Calculations on P on O's site in HfZrO4 (space group Cmmm) (on the 4g site with 1 Hf + 2 Zr neighbours at a mean 2.10 Å) with HSE06 yield a distance from the P atom to its nearest neighbour, O (charge +5) of 1.57 Å, a displacement of the P atom from the lattice site (charge +5) of 1.74 Å, a distance from the P atom to its nearest neighbour, O (charge +3) of 1.64 Å, a displacement of the P atom from the lattice site (charge +3) of 1.66 Å, a distance from the P atom to its nearest neighbour, Hf (charge -1) of 2.43 Å and a displacement of the P atom from the lattice site (charge -1) of 0.78 Å.